DFT results

Crystal & Space group & Case & Theory & Remark & Result \\
\hline
copper dialuminide & I4/mcm & Pt impurity, chemical potentials bounded by the elemental phases or spontaneous vacancy formation, competing compounds not considered & PBEsol on r2SCAN geometries & the same calculation in r2SCAN missed its lab check; this route is in doubt & equilibrium activation energy of diffusion by Al vacancies, from its most stable site (Cu-rich) 2.51 eV; equilibrium activation energy of diffusion by Al vacancies, from its most stable site (Al-rich) 3.55 eV \\
titanium trialuminide & I4/mmm & W impurity, chemical potentials bounded by the elemental phases or spontaneous vacancy formation, competing compounds not considered & RPBE on r2SCAN geometries & the same calculation in r2SCAN missed its lab check; this route is in doubt & equilibrium activation energy of diffusion by Al vacancies, from its most stable site (Ti-rich) 2.59 eV; equilibrium activation energy of diffusion by Al vacancies, from its most stable site (Al-rich) 5.16 eV \\